Calculated properties

Hf1 Se1 Te1 (P-3m1, trigonal), isolated sheet, 4 layers thick by r²SCAN => density of states within about 0.2 eV of the Fermi level 0.137 states/eV per atom
TiPtSi2 (Pmn21), (100) surface, 4.0 Å film by GGA-PBE => density of states within about 0.2 eV of the Fermi level 0.631 states/eV per atom
elemental silver (Ag) (R-3m, rhombohedral), (10-11) surface plane, 7.4 Å thin film by SCC-DFTB (tight binding) => density of states within about 0.2 eV of the Fermi level 0.336 states/eV per atom
Ga2 Y1 (P6/mmm, hexagonal), (11-20) surface plane, 6.4 Å thin film by GGA-PBEsol (remark: doubtful) => density of states within about 0.2 eV of the Fermi level 0.820 states/eV per atom